Q: What does HSE06@PBE give for Cd1 Mg1 O6 Zn4 in No. 156 (+1.6% (0001) biaxial strain)?
A: The computed E_gap is 1.92 eV.

Q: What does LDA give for Al1 As4 B3 in No. 215 (-3% (001) biaxial strain)?
A: The computed E_gap is 0.59 eV.

Task: estimate the PBE result for TiWO5 in Pmn21 (+0.5% biaxial strain in the (001) plane).
Answer: cell volume per atom 13.6 Å³ per atom

Task: estimate the PET-OMat-S (machine-learned potential) result for Ag1 Cu1 Ti2 in No. 99 (remark: without LO-TO splitting).
Answer: highest-frequency Γ mode without LO–TO splitting 294 cm^-1

Task: estimate the PBEsol result for MgHfS3 in P4mm.
Answer: cell volume per atom 24.7 Å³ per atom

Task: estimate the PBE result for In3 Pd2 in No. 164 (constrained to the Ni2In3 lattice).
Answer: average nearest-neighbor distance 2.655 Å and average distance from the Pd site to its 11 nearest neighbors 2.806 Å

Task: estimate the vdW-DF-cx result for Pb1 Sb2 Ti1 in No. 160 (remark: without LO-TO splitting).
Answer: highest-frequency Γ mode without LO–TO splitting 257 cm^-1

Q: What does GFN1-xTB (tight binding) give for ordered Si0.125Ge0.875 in No. 215 (-1.6% (111) biaxial strain) (remark: without LO-TO splitting)?
A: The highest-frequency Γ mode without LO–TO splitting is 325 cm^-1.